DFT results

## NbSSe (P3̄m1, #164), Fe_Nb defect, site fraction 1/8
LDA results
remark: doubtful
density of states N(E) averaged over approximately EF ± 0.4 eV: 0.491 states/eV per atom

## ZnNaSb (P4/nmm, #129), (1 0 0) facet, film 4.5 angstroms in thickness
PBE results
ionization potential (IP): 3.4 eV

## HPbOBr (Pnma, #62), (1 0 0) facet, film 7.3 angstroms in thickness
r²SCAN results
E_vac − E_CBM: 3.4 eV

## Sr2TiSnO6 (I4/m), (100) surface, 8.3 Å film
MACE-MPA-0 (machine-learned potential) results
surface energy per unit area: 1.0 J m⁻²